Simulation summary

Within scalar-relativistic r2SCAN, an isolated pair of neutral As and Rb atoms (lowest electronic state found, relative to the separate atoms) (remark: not checked against measurements) is found to have an interatomic potential energy U(r) at r = 1.3 Å of 47.08 eV, an interatomic potential energy U(r) at r = 1.4 Å of 31.73 eV, an interatomic potential energy U(r) at r = 1.5 Å of 21.42 eV, an interatomic potential energy U(r) at r = 1.6 Å of 14.50 eV, an interatomic potential energy U(r) at r = 1.8 Å of 6.717 eV and an interatomic potential energy U(r) at r = 2 Å of 3.156 eV.

Within scalar-relativistic Hartree-Fock, a two-atom system of uncharged H and Bi in free space (ΔE = E_pair − ΣE_atom, lowest electronic state identified) (remark: not checked against measurements; lacks spin-orbit coupling, which matters here) is found to have an interatomic potential energy U(r) at r = 1.1 Å of 7.610 eV, an interatomic potential energy U(r) at r = 1.2 Å of 4.068 eV, an interatomic potential energy U(r) at r = 1.3 Å of 1.771 eV, an interatomic potential energy U(r) at r = 1.4 Å of 0.315 eV and an interatomic potential energy U(r) at r = 1.5 Å of -0.568 eV.

an isolated pair of neutral Ar and Se atoms (lowest electronic state found, relative to the separate atoms) was studied in scalar-relativistic r2SCAN (remark: not checked against measurements), where its interatomic potential energy U(r) at r = 1.8 Å equals 4.172 eV, its interatomic potential energy U(r) at r = 2 Å equals 2.204 eV, its interatomic potential energy U(r) at r = 2.2 Å equals 1.510 eV, its interatomic potential energy U(r) at r = 2.4 Å equals 1.007 eV, its interatomic potential energy U(r) at r = 2.6 Å equals 0.493 eV and its interatomic potential energy U(r) at r = 2.8 Å equals 0.228 eV.

Within scalar-relativistic Hartree-Fock, an isolated pair of neutral Na and Tc atoms (lowest electronic state found, relative to the separate atoms) (remark: not checked against measurements) is found to have an interatomic potential energy U(r) at r = 0.2 Å of 8878.1 eV, an interatomic potential energy U(r) at r = 0.25 Å of 5481.2 eV, an interatomic potential energy U(r) at r = 0.3 Å of 3569.9 eV, an interatomic potential energy U(r) at r = 0.35 Å of 2448.9 eV, an interatomic potential energy U(r) at r = 0.4 Å of 1755.4 eV and an interatomic potential energy U(r) at r = 0.45 Å of 1291.3 eV.

an isolated pair of neutral Rh and Ta atoms (lowest electronic state found, relative to the separate atoms) was studied in scalar-relativistic LDA (remark: not checked against measurements; lacks spin-orbit coupling, which matters here), where its interatomic potential energy U(r) at r = 1.8 Å equals -5.198 eV and its interatomic potential energy U(r) at r = 2 Å equals -6.948 eV.

a two-atom system of uncharged Pd and Bi in free space (ΔE = E_pair − ΣE_atom, lowest electronic state identified) was studied in scalar-relativistic Hartree-Fock (remark: not checked against measurements), where its interatomic potential energy U(r) at r = 0.9 Å equals 519.2 eV, its interatomic potential energy U(r) at r = 1 Å equals 331.4 eV and its interatomic potential energy U(r) at r = 1.1 Å equals 216.3 eV.

Within scalar-relativistic LDA, a two-atom system of uncharged Sc and Rh in free space (ΔE = E_pair − ΣE_atom, lowest electronic state identified) (remark: not checked against measurements) is found to have an interatomic potential energy U(r) at r = 0.6 Å of 921.1 eV, an interatomic potential energy U(r) at r = 0.7 Å of 522.6 eV, an interatomic potential energy U(r) at r = 0.8 Å of 294.7 eV, an interatomic potential energy U(r) at r = 0.9 Å of 169.8 eV, an interatomic potential energy U(r) at r = 1 Å of 99.23 eV and an interatomic potential energy U(r) at r = 1.1 Å of 57.32 eV.

Within scalar-relativistic PBE0, a two-atom system of uncharged Sn and Te in free space (ΔE = E_pair − ΣE_atom, lowest electronic state identified) (remark: not checked against measurements) is found to have an interatomic potential energy U(r) at r = 1.4 Å of 53.12 eV, an interatomic potential energy U(r) at r = 1.5 Å of 34.74 eV, an interatomic potential energy U(r) at r = 1.6 Å of 22.22 eV, an interatomic potential energy U(r) at r = 1.8 Å of 7.497 eV, an interatomic potential energy U(r) at r = 2 Å of 0.420 eV and an interatomic potential energy U(r) at r = 2.2 Å of -2.746 eV.

an isolated pair of neutral Li and Ba atoms (lowest electronic state found, relative to the separate atoms) was studied in scalar-relativistic MP2 (remark: not checked against measurements), where its interatomic potential energy U(r) at r = 2.6 Å equals 1.081 eV, its interatomic potential energy U(r) at r = 2.8 Å equals 0.730 eV and its interatomic potential energy U(r) at r = 3 Å equals 0.392 eV.

Within scalar-relativistic PBE0, a two-atom system of uncharged S and Sn in free space (ΔE = E_pair − ΣE_atom, lowest electronic state identified) (remark: not checked against measurements) is found to have an interatomic potential energy U(r) at r = 1.2 Å of 54.12 eV, an interatomic potential energy U(r) at r = 1.3 Å of 35.03 eV, an interatomic potential energy U(r) at r = 1.4 Å of 21.64 eV, an interatomic potential energy U(r) at r = 1.5 Å of 12.25 eV, an interatomic potential energy U(r) at r = 1.6 Å of 5.752 eV and an interatomic potential energy U(r) at r = 1.8 Å of -1.496 eV.

Within scalar-relativistic MP2, an isolated pair of neutral Ni and Tc atoms (lowest electronic state found, relative to the separate atoms) (remark: not checked against measurements) is found to have an interatomic potential energy U(r) at r = 0.3 Å of 7749.9 eV, an interatomic potential energy U(r) at r = 0.35 Å of 5203.6 eV, an interatomic potential energy U(r) at r = 0.4 Å of 3611.6 eV, an interatomic potential energy U(r) at r = 0.45 Å of 2572.6 eV, an interatomic potential energy U(r) at r = 0.5 Å of 1886.4 eV and an interatomic potential energy U(r) at r = 0.6 Å of 1017.8 eV.

Within scalar-relativistic ωB97M-V, a two-atom system of uncharged Ga and Nb in free space (ΔE = E_pair − ΣE_atom, lowest electronic state identified) (remark: not checked against measurements) is found to have an interatomic potential energy U(r) at r = 2.2 Å of -0.925 eV and an interatomic potential energy U(r) at r = 2.4 Å of -1.531 eV.

a two-atom system of uncharged He and La in free space (ΔE = E_pair − ΣE_atom, lowest electronic state identified) was studied in scalar-relativistic LDA (remark: not checked against measurements), where its interatomic potential energy U(r) at r = 0.35 Å equals 667.3 eV, its interatomic potential energy U(r) at r = 0.4 Å equals 483.0 eV, its interatomic potential energy U(r) at r = 0.45 Å equals 360.9 eV, its interatomic potential energy U(r) at r = 0.5 Å equals 275.3 eV, its interatomic potential energy U(r) at r = 0.6 Å equals 165.0 eV and its interatomic potential energy U(r) at r = 0.7 Å equals 101.1 eV.

Within scalar-relativistic LDA, a two-atom system of uncharged Si and Tc in free space (ΔE = E_pair − ΣE_atom, lowest electronic state identified) (remark: not checked against measurements) is found to have an interatomic potential energy U(r) at r = 0.2 Å of 10910.8 eV, an interatomic potential energy U(r) at r = 0.25 Å of 6678.6 eV, an interatomic potential energy U(r) at r = 0.3 Å of 4366.4 eV, an interatomic potential energy U(r) at r = 0.35 Å of 3024.5 eV, an interatomic potential energy U(r) at r = 0.4 Å of 2172.6 eV and an interatomic potential energy U(r) at r = 0.45 Å of 1560.1 eV.

Within scalar-relativistic ωB97M-V, a two-atom system of uncharged Cd and Tl in free space (ΔE = E_pair − ΣE_atom, lowest electronic state identified) (remark: not checked against measurements) is found to have an interatomic potential energy U(r) at r = 0.4 Å of 8534.0 eV, an interatomic potential energy U(r) at r = 0.45 Å of 5963.5 eV, an interatomic potential energy U(r) at r = 0.5 Å of 4312.3 eV, an interatomic potential energy U(r) at r = 0.6 Å of 2419.5 eV, an interatomic potential energy U(r) at r = 0.7 Å of 1402.8 eV and an interatomic potential energy U(r) at r = 0.8 Å of 835.8 eV.

an isolated pair of neutral Cl and Te atoms (lowest electronic state found, relative to the separate atoms) was studied in scalar-relativistic Hartree-Fock (remark: not checked against measurements), where its interatomic potential energy U(r) at r = 1.2 Å equals 74.53 eV, its interatomic potential energy U(r) at r = 1.3 Å equals 50.03 eV, its interatomic potential energy U(r) at r = 1.4 Å equals 32.77 eV, its interatomic potential energy U(r) at r = 1.5 Å equals 20.84 eV, its interatomic potential energy U(r) at r = 1.6 Å equals 12.75 eV and its interatomic potential energy U(r) at r = 1.8 Å equals 3.791 eV.

a two-atom system of uncharged B and C in free space (ΔE = E_pair − ΣE_atom, lowest electronic state identified) was studied in scalar-relativistic MP2 (remark: not checked against measurements; less sure, as one determinant describes the pair poorly), where its interatomic potential energy U(r) at r = 0.8 Å equals 20.23 eV.

Within scalar-relativistic PBE0, a two-atom system of uncharged Cu and Ge in free space (ΔE = E_pair − ΣE_atom, lowest electronic state identified) (remark: not checked against measurements) is found to have an interatomic potential energy U(r) at r = 0.25 Å of 9539.2 eV, an interatomic potential energy U(r) at r = 0.3 Å of 6254.4 eV, an interatomic potential energy U(r) at r = 0.35 Å of 4193.0 eV, an interatomic potential energy U(r) at r = 0.4 Å of 2832.1 eV, an interatomic potential energy U(r) at r = 0.45 Å of 1983.4 eV and an interatomic potential energy U(r) at r = 0.5 Å of 1439.1 eV.

a two-atom system of uncharged Na and Re in free space (ΔE = E_pair − ΣE_atom, lowest electronic state identified) was studied in scalar-relativistic Hartree-Fock (remark: not checked against measurements; lacks spin-orbit coupling, which matters here), where its interatomic potential energy U(r) at r = 0.9 Å equals 152.6 eV, its interatomic potential energy U(r) at r = 1 Å equals 101.3 eV, its interatomic potential energy U(r) at r = 1.1 Å equals 67.71 eV, its interatomic potential energy U(r) at r = 1.2 Å equals 46.08 eV, its interatomic potential energy U(r) at r = 1.3 Å equals 31.77 eV and its interatomic potential energy U(r) at r = 1.4 Å equals 22.18 eV.

Within scalar-relativistic r2SCAN, a two-atom system of uncharged Te and Ta in free space (ΔE = E_pair − ΣE_atom, lowest electronic state identified) (remark: not checked against measurements) is found to have an interatomic potential energy U(r) at r = 0.9 Å of 458.6 eV and an interatomic potential energy U(r) at r = 1 Å of 293.1 eV.

an isolated pair of neutral Kr and Pb atoms (lowest electronic state found, relative to the separate atoms) was studied in scalar-relativistic LDA (remark: not checked against measurements), where its interatomic potential energy U(r) at r = 0.8 Å equals 678.1 eV, its interatomic potential energy U(r) at r = 0.9 Å equals 420.2 eV and its interatomic potential energy U(r) at r = 1 Å equals 266.4 eV.

a two-atom system of uncharged Ge and As in free space (ΔE = E_pair − ΣE_atom, lowest electronic state identified) was studied in scalar-relativistic ωB97M-V (remark: not checked against measurements), where its interatomic potential energy U(r) at r = 1.2 Å equals 43.13 eV, its interatomic potential energy U(r) at r = 1.3 Å equals 26.86 eV, its interatomic potential energy U(r) at r = 1.4 Å equals 16.10 eV, its interatomic potential energy U(r) at r = 1.5 Å equals 8.949 eV, its interatomic potential energy U(r) at r = 1.6 Å equals 4.227 eV and its interatomic potential energy U(r) at r = 1.8 Å equals -0.714 eV.

Within scalar-relativistic Hartree-Fock, a two-atom system of uncharged He and W in free space (ΔE = E_pair − ΣE_atom, lowest electronic state identified) (remark: not checked against measurements; lacks spin-orbit coupling, which matters here) is found to have an interatomic potential energy U(r) at r = 0.6 Å of 144.6 eV, an interatomic potential energy U(r) at r = 0.7 Å of 87.13 eV, an interatomic potential energy U(r) at r = 0.8 Å of 54.79 eV, an interatomic potential energy U(r) at r = 0.9 Å of 35.27 eV, an interatomic potential energy U(r) at r = 1 Å of 22.93 eV and an interatomic potential energy U(r) at r = 1.1 Å of 14.98 eV.

a two-atom system of uncharged V and Bi in free space (ΔE = E_pair − ΣE_atom, lowest electronic state identified) was studied in scalar-relativistic ωB97M-V (remark: not checked against measurements; lacks spin-orbit coupling, which matters here), where its interatomic potential energy U(r) at r = 1.6 Å equals 17.24 eV, its interatomic potential energy U(r) at r = 1.8 Å equals 6.825 eV, its interatomic potential energy U(r) at r = 2 Å equals 1.727 eV, its interatomic potential energy U(r) at r = 2.2 Å equals -0.518 eV and its interatomic potential energy U(r) at r = 2.4 Å equals -1.388 eV.